formula; symmetry; case; experiment; theory; remark; result
Ru3Si; I-4; -; -; r²SCAN; -; net spin moment 0.00 μ_B/atom
Hf3Fe2CuSn3; P-62m; double counting: fixed, bands: pbesol, kelvin: 600; -; PBEsol+DMFT at 600 K with a fixed double counting; -; minimum of the magnetic-ion character at the VBM and at the CBM (DMFT, 0 if gapless or if the gap is set by a wide band) 0.00 %
La2Pd2S5; P42/m; -; -; r2SCAN+rVV10; -; net spin moment 0.00 μ_B/atom
TiMn2Pd2; Immm; -; -; r²SCAN; -; formation energy -0.44 eV per atom
ErVGe; P4/nmm; -; -; r²SCAN; -; "volumetric mass density 8.54 g/cm^3; decomposition energy ΔEd (compound minus competing phases) 48 meV/atom; total DOS at the Fermi energy 0.42 per eV per atom"
ScTiCo2; Fm-3m; -; -; r²SCAN; -; net spin moment 0.27 μ_B/atom
LiMn2CuAs2; P-4m2; -; -; r²SCAN; -; formation energy -0.46 eV per atom
Pd7B3; P63mc; (21-30) surface; -; r²SCAN; -; γ_surf 1.64 J m⁻²
D019 TiCo3; -; double counting: fixed, bands: r2scan, kelvin: 600; -; r2SCAN+DMFT at 600 K with a fixed double counting; -; minimum of the magnetic-ion character at the VBM and at the CBM (DMFT, 0 if gapless or if the gap is set by a wide band) 0.00 %
CuCoO3; P-1; -; -; r2SCAN+U+rVV10; -; atomic volume 9.3 Å3/atom
Mg4VO5; R-3m; -; -; r2SCAN+U; -; "volumetric mass density 4.01 g/cm^3; decomposition energy ΔEd (compound minus competing phases) 0 meV/atom"
AuHfTiO5; P21/c; -; -; r2SCAN+U; -; formation energy -2.71 eV per atom
Mn4AlGe; Amm2; -; -; r²SCAN; -; atomic volume 14.1 Å3/atom
CsLi4MgH7; P63mc; -; -; r²SCAN; -; formation energy -0.37 eV per atom
(111) cesium silver antimony chloride double perovskite surface; -; another cut; -; r²SCAN; may be polar; γ_surf 0.34 J m⁻²
VRuAs; Pnma; double counting: fixed, bands: pbesol, kelvin: 600; -; PBEsol+DMFT at 600 K with a fixed double counting, paramagnetic; -; "Eg (DMFT, paramagnetic) 0.0 eV; mass enhancement m*/m from DFT+DMFT 1.96; DMFT-calculated electronic heat capacity coefficient per f.u. 14.7 mJ/(mol K²); largest screened local moment along one axis from paramagnetic DMFT 0.94 Bohr magnetons; largest unscreened (instantaneous) local moment along one axis within DMFT 2.11 Bohr magnetons"
GdIn2O4; R-3m; -; -; r²SCAN; -; atomic volume 15.3 Å3/atom
CaGe2Bi2; P-1; -; -; r²SCAN; -; formation energy -0.32 eV per atom
(10-11) YNi2 surface; P63/mmc; no spin; -; r²SCAN; -; γ_surf 1.48 J m⁻²
MgCo2O3; Cmmm; -; -; r2SCAN+U; -; net spin moment 0.00 μ_B/atom
Sc2VN3; P-3m1; -; -; r²SCAN; -; "volumetric mass density 4.85 g/cm^3; decomposition energy ΔEd (compound minus competing phases) 42 meV/atom; cohesive energy Ec 6.38 eV per atom; total DOS at the Fermi energy 0.17 per eV per atom"
SrC2; R-3m; -; SrC2 (I4/mmm): density 3.19 g/cm³ (pycnometry); r²SCAN; -; "volumetric mass density 3.74 g/cm^3; cohesive energy Ec 5.42 eV per atom; total DOS at the Fermi energy 0.372 per eV per atom"
YTi2N2; Immm; -; -; r²SCAN; -; atomic volume 13.8 Å3/atom
Fe3Zn; Fm-3m; double counting: fixed, bands: r2scan, kelvin: 600; -; r2SCAN+DMFT at 600 K with a fixed double counting; -; "minimum of the magnetic-ion character at the VBM and at the CBM (DMFT, 0 if gapless or if the gap is set by a wide band) 0.00 %; mean persistent Fe moment (DMFT) 1.44 Bohr magnetons"
V3In2Sn5; P4/mbm; -; -; r²SCAN; -; "volumetric mass density 7.39 g/cm^3; decomposition energy ΔEd (compound minus competing phases) 35 meV/atom; cohesive energy Ec 3.56 eV per atom; total DOS at the Fermi energy 0.33 per eV per atom"
Cu2Hg2O5; I41/a; -; -; r2SCAN+rVV10; -; net spin moment 0.00 μ_B/atom
PaIr3B2; P6/mmm; -; -; r²SCAN; -; net spin moment 0.00 μ_B/atom
Fe11Si5; Pm-3m; -; -; r²SCAN; the magnetic order is undecided; "max. atomic moment 2.81 Bohr magnetons; saturation magnetic polarisation Js 1.09 T; abs(P(EF)) 39 %; energy of the lowest non-ferromagnetic order relative to the ferromagnetic state 15 meV per magnetic atom"
GaNb3N6; Pnma; -; -; r²SCAN; -; "volumetric mass density 6.05 g/cm^3; decomposition energy ΔEd (compound minus competing phases) 170 meV/atom; cohesive energy Ec 5.91 eV per atom"
InSbTe3; R3m; -; -; r2SCAN+rVV10; -; bulk modulus B 30 GPa
ScMnSi; P-62m; -; density 4.44 g/cm³ (Fe2P type, X-ray density, X-ray diffraction); r²SCAN; -; "volumetric mass density 4.30 g/cm^3; decomposition energy ΔEd (compound minus competing phases) 8 meV/atom; cohesive energy Ec 4.65 eV per atom; total DOS at the Fermi energy 0.56 per eV per atom"
Fe7Co3Al10; P4/mmm; (110) surface; -; r²SCAN; -; electron work function 4.63 eV